r2SCAN+U+rVV10 predicts that ordered Sr0.25Ca0.75VO3 (Pm, no. 6) has a shear modulus of 98 GPa and a tensile modulus of 249 GPa.
r2SCAN+rVV10 gives high-temperature hexagonal BaAl2O4 a shear modulus of 43 GPa and a tensile modulus of 113 GPa.
DFT-r2SCAN gives MgZn2Se3 (Imm2, no. 44) a shear modulus of 24 GPa and a tensile modulus of 65 GPa.
DFT-r2SCAN predicts that MgNiTe2 (P-3m1, no. 164) has a shear modulus of 28 GPa and a tensile modulus of 73 GPa.